Computed values

AgIn2AsS2 in I-4m2 | DFT (LDA) | mean atomic volume: 24 Å³/atom